Formula	Symmetry	System	Method	Result
zincblende MgTe	-	(110) face, 6.9 Å film	GGA-PBE	mean nearest-neighbor separation 2.761 Å; film thickness (nucleus to nucleus) 4.913 Å; shortest interatomic distance 2.742 Å
Sn2AsI	R-3m	(11-20) surface, 8.5 Å film	LDA	mean nearest-neighbor separation 2.835 Å; film thickness (nucleus to nucleus) 6.364 Å; shortest interatomic distance 2.713 Å
CoGa₃	P4₂/mnm	(100) face, 9.4 Å film	GGA-PBE	mean nearest-neighbor separation 2.383 Å; film thickness (nucleus to nucleus) 8.179 Å; shortest interatomic distance 2.318 Å
Ti₂SiGe	C2/m	(100) face, 4.4 Å film	GGA-PBE	mean nearest-neighbor separation 2.634 Å; film thickness (nucleus to nucleus) 2.244 Å; shortest interatomic distance 2.619 Å
hexagonal Li₃P	-	(101̄0) face, 3.6 Å film	GGA-PBEsol	mean nearest-neighbor separation 2.277 Å; film thickness (nucleus to nucleus) 2.683 Å; shortest interatomic distance 2.217 Å
BiSb₃Te₆	-	nanosheet	GGA-PBE	mean nearest-neighbor separation 2.954 Å; out-of-plane distance between the outermost atoms 6.519 Å; cell parameter a 4.324 Å; cell parameter along the b axis 10.83 Å; mean bond length at the Sb site for 3-fold coordination 2.979 Å; mean bond length at the Bi site for 3-fold coordination 2.992 Å
Sb₂SSeI₂	Pmc2₁	nanosheet, 2 layers	PBE+D3(BJ)	mean nearest-neighbor separation 2.757 Å; out-of-plane distance between the outermost atoms 21.77 Å; mean interlayer distance 10.19 Å
stishovite (SiO₂)	P4₂/mnm	(110) face, 5.9 Å film	LDA	mean nearest-neighbor separation 1.694 Å; film thickness (nucleus to nucleus) 5.479 Å; shortest interatomic distance 1.655 Å
MoIr	P6̄m2	(112̄0) face, 6.8 Å film	LDA	mean nearest-neighbor separation 2.595 Å; film thickness (nucleus to nucleus) 5.323 Å; shortest interatomic distance 2.562 Å
Sc₂Al	P6₃/mmc	(112̄0) face, 9.8 Å film	GGA-PBE	mean nearest-neighbor separation 2.922 Å; film thickness (nucleus to nucleus) 7.749 Å; shortest interatomic distance 2.820 Å
Ti₂NbCN₂	Imm2	(010) face, 8.6 Å film	r²SCAN	mean nearest-neighbor separation 2.056 Å; film thickness (nucleus to nucleus) 6.663 Å; shortest interatomic distance 1.964 Å
beta-CoAl	-	(110) face, 7.9 Å film	LDA	mean nearest-neighbor separation 2.386 Å; film thickness (nucleus to nucleus) 6.144 Å; shortest interatomic distance 2.353 Å
MgV₂O₆	C2/m	(010) face, 6.9 Å film	GGA-PBEsol	mean nearest-neighbor separation 1.720 Å; film thickness (nucleus to nucleus) 5.813 Å; shortest interatomic distance 1.633 Å
MnGe	P213	(001) surface, 4.8 Å film	GGA-PBE	mean nearest-neighbor separation 2.453 Å; film thickness (nucleus to nucleus) 3.108 Å; shortest interatomic distance 2.453 Å
m-HfO₂	-	(001) face, 7.8 Å film	GGA-PBEsol	mean nearest-neighbor separation 1.988 Å; film thickness (nucleus to nucleus) 7.175 Å; shortest interatomic distance 1.967 Å
CoZnAsBr	R3m	(112̄0) face, 7.0 Å film	GGA-PBEsol	mean nearest-neighbor separation 2.341 Å; film thickness (nucleus to nucleus) 5.319 Å; shortest interatomic distance 2.223 Å
InCu₃O₂	P2	(100) face, 13.7 Å film	GGA-PBE	mean nearest-neighbor separation 1.926 Å; film thickness (nucleus to nucleus) 12.06 Å; shortest interatomic distance 1.817 Å
C54 TiSi₂	Fddd	(100) face, 4.7 Å film	LDA	mean nearest-neighbor separation 2.436 Å; film thickness (nucleus to nucleus) 3.430 Å; shortest interatomic distance 2.419 Å
rock-salt SrTe	Fm3̄m	(110) face, 9.5 Å film	GGA-PBE	mean nearest-neighbor separation 3.246 Å; film thickness (nucleus to nucleus) 7.303 Å; shortest interatomic distance 3.215 Å
CuSnO₂	P4mm	nanosheet, 2 layers	PBE+D3(BJ)	mean nearest-neighbor separation 2.025 Å; out-of-plane distance between the outermost atoms 5.924 Å; mean interlayer distance 4.373 Å
beta-Ga₂Se₃	Cc	(010) face, 5.8 Å film	GGA-PBEsol	mean nearest-neighbor separation 2.366 Å; film thickness (nucleus to nucleus) 4.069 Å; shortest interatomic distance 2.335 Å
Sc₂AlN₃	C2/m	(001) face, 17.7 Å film	r²SCAN	mean nearest-neighbor separation 2.085 Å; film thickness (nucleus to nucleus) 16.37 Å; shortest interatomic distance 2.014 Å
InAlSbBi	R3m	(112̄0) face, 4.6 Å film	GGA-PBE	mean nearest-neighbor separation 2.730 Å; film thickness (nucleus to nucleus) 2.974 Å; shortest interatomic distance 2.677 Å
Ta₂O₅	Pmmn	(010) face, 6.5 Å film	GGA-PBEsol	mean nearest-neighbor separation 1.924 Å; film thickness (nucleus to nucleus) 4.528 Å; shortest interatomic distance 1.875 Å